DFT results

WMoO6 [P4/nmm], P4/nmm order with 33% unlike pairs
functional: HSE06 hybrid DFT
remark: doubtful: it includes the strain energy of another functional's geometry
relative energy vs. the P4/nmm ordering with 100% heteroatomic pairs: -0.951 meV atom⁻¹